{"compound": "bilayer WS₂ on monolayer MoS₂ with the stacking sequence AbA/CaC/AbA", "system": "stacking sequence read from the bottom up, capital letters denote anions, lattice-matched by strain", "method": "r2SCAN+rVV10", "remark": "not checked against measurements", "share of the conduction band minimum on layer 2 from the bottom [%]": 0.00, "share of the conduction band minimum on layer 3 from the bottom [%]": 0.00}
{"compound": "amorphous In-Ga-Zn-O (In:Ga:Zn = 4:2:3)", "system": "O atom (bonded to 3 In and 1 Zn; 3.21 Å from the defect) at interstitial H (charge +1; as a hydroxyl; nearest metals In at 2.7 Å, Ga at 2.7 Å, In at 2.8 Å, In at 2.8 Å and Ga at 3.2 Å)", "method": "DFT (r2SCAN)", "remark": "such values missed their lab check; a learned potential made the glass", "quadrupole coupling C_Q of ¹⁷O [MHz]": 2.48, "field-gradient asymmetry η": 0.41}
{"compound": "terbium-doped HfO₂, monoclinic P21/c polymorph, 12.5% cation-site substitution, 3.12% of O sites vacant as compensation", "system": "fully relaxed Hf₂₈Tb₄O₆₂ supercell, one special quasi-random structure", "method": "DFT (PBEsol)", "remark": "not checked against measurements", "mean optical permittivity": 4.83}
{"compound": "the reaction cyclo[CH(CH2CH3)CH2CH2CH2CH2]* → cyclo[C(CH2CH3)CH2CH2CH2CH2]* + H* on Co(0001)", "method": "harmonic transition-state theory on optB88-vdW//rev-vdW-DF2", "remark": "the same calculation in rev-vdW-DF2 missed its lab check on barriers", "log10 of the forward rate constant in s⁻¹ (200 °C)": 0.6, "log10 of the forward rate constant in s⁻¹ (300 °C)": 2.6, "log10 of the forward rate constant in s⁻¹ (400 °C)": 4.0, "log10 of the backward rate constant in s⁻¹ (300 °C, per site at unit coverages)": 8.4, "log10 of the reaction probability per collision from the gas (300 °C)": -6.7}
{"compound": "amorphous InGaZnO4", "system": "Ga atom (bonded to 4 O; 3.46 Å from the defect) at an O vacancy (charge 0; the missing O was bonded to 1 In and 3 Zn; nearest metals Zn at 1.7 Å, Zn at 1.9 Å, In at 2.0 Å, Zn at 2.5 Å and Ga at 3.5 Å)", "method": "DFT (r2SCAN)", "remark": "such values missed their lab check; a learned potential made the glass; it may ionize in a larger cell", "quadrupole coupling C_Q of ⁷¹Ga [MHz]": 19.7, "field-gradient asymmetry η": 0.57}
{"compound": "4H-SiC", "space_group": "P63mc", "system": "interstitial Rh, net spin 2 μB at charge +1 and 1 μB at charge 0, in a metastable form at charge 0", "method": "DFT (r2SCAN)", "remark": "the spin is unsure; such energies were too low in their lab check", "vertical emission energy if radiative (electron capture at charge +1) [eV]": 0.41, "vertical photoionization energy (electron release from charge 0) [eV]": 2.31, "vertical emission energy if radiative (hole capture at charge 0) [eV]": 0.30, "vertical photoionization energy (hole release from charge +1) [eV]": 2.20}
{"compound": "I adatom on Si-precovered tetragonal MoSi₂(112) (Si termination plus 16.9 Si adatoms/nm²)", "system": "surface cell area 1.24 nm²", "method": "rev-vdW-DF2", "remark": "this method missed its lab check on clean surfaces; the surface itself rearranges; the layer rearranges into a lower form than its reference; the layer has a lower arrangement that the search missed", "adsorption energy (negative if bound) [eV]": -2.78, "change in adsorption energy from the clean surface (positive if weaker) [eV]": -0.06}
{"compound": "amorphous In-Ga oxide (In:Ga = 1:5)", "system": "O atom (bonded to 1 In and 2 Ga; 3.58 Å from the defect) at interstitial H (charge -1; as a hydroxyl; nearest metals Ga at 2.3 Å, Ga at 2.4 Å, In at 2.6 Å, Ga at 2.8 Å and Ga at 3.0 Å)", "method": "DFT (r2SCAN)", "remark": "not checked against measurements; a learned potential made the glass; metals trap two of the electrons, and in HSE06 such forms are almost never as stable as charge +1; without the cell's charged background, about 0.2 eV higher per unit of positive charge; with the core hole its sign may differ", "initial-state O 1s binding-energy shift (relative to its element's mean in the defect-free film) [eV]": -0.09, "initial-state O 1s binding-energy shift (relative to the same atom without the defect) [eV]": -0.06}
{"compound": "pristine Cu(111)", "system": "tetrakis(dimethylamido)hafnium adsorbed on a full inhibitor layer of HCOOH (bound by HCOOH → CHO2* + ½ H2; 6.7 per nm²), 1.48 nm² surface unit cell, gas-phase pressure of 10 Pa", "method": "transition-state theory on r2SCAN+rVV10", "remark": "not checked against measurements; with estimated vibrations", "log10 of the equilibrium fractional coverage by the intact molecule, ignoring reactions (250 °C)": -10.6}
{"compound": "bare Mo(110)", "system": "trimethylgallium adsorbed on a full inhibitor layer of (dimethylamino)trimethylsilane (bound by SiMe3(NMe2) → SiC5H14N* + ½ H2; 2.0 per nm²), less one molecule per cell,, 1.54 nm² cell, gas at 10 Pa", "method": "transition-state theory on r2SCAN+rVV10", "remark": "not checked against measurements; with estimated vibrations", "log10 of the equilibrium fractional coverage by the intact molecule, ignoring reactions (250 °C)": 0.0}
{"compound": "zinc blende Al0.67Sc0.33N with B on 12.5% of the cation sites", "system": "stress-free, one quasi-random Al26Sc16B6N48 cell", "method": "DFT (LDA)", "remark": "not checked against measurements", "energy relative to the wurtzite phase [meV per formula unit]": 133.3}
{"compound": "gaseous Ga(acac)", "system": "name: (acetylacetonato)gallium", "method": "ωB97M-V//ωB97X-D3(BJ)", "C 2p share of the extra electron's orbital in the relaxed anion [%]": 63, "O 2p share of the extra electron's orbital in the relaxed anion [%]": 23, "H 1s share of the extra electron's orbital in the relaxed anion [%]": 9, "share of the extra electron's orbital in the relaxed anion that lies outside the free atoms' occupied shells [%]": 5, "root-mean-square radius of the extra electron's orbital in the relaxed anion [Å]": 2.1}